gas-phase reaction WOF4 → WOF3 + F by PBE0-D3(BJ) -> length of the W-F bond to the dissociating ligand before dissociation 1.843 Å, total Mayer-Wiberg bond order to the leaving ligand 0.77, relaxed force constant (1/compliance constant) of the scissile bond 486 N/m, QTAIM charge of the leaving ligand in the reactant -0.62 e, vertical bond dissociation energy, electronic energy only 599 kJ mol⁻¹
gas-phase reaction W(NtBu)2F2 → W(NtBu)2F + F by PBE0-D3(BJ) -> length of the W-F bond to the dissociating ligand before dissociation 1.872 Å, total Mayer-Wiberg bond order to the leaving ligand 0.68, relaxed force constant (1/compliance constant) of the scissile bond 436 N/m, QTAIM charge of the leaving ligand in the reactant -0.68 e, vertical bond dissociation energy, electronic energy only 590 kJ mol⁻¹
the gas-phase reaction WF5 → WF4 + F by PBE0-D3(BJ) -> length of the W-F bond to the dissociating ligand before dissociation 1.882 Å, total Mayer-Wiberg bond order to the leaving ligand 0.73, relaxed force constant (1/compliance constant) of the scissile bond 450 N/m, QTAIM charge of the leaving ligand in the reactant -0.65 e, vertical bond dissociation energy, electronic energy only 584 kJ mol⁻¹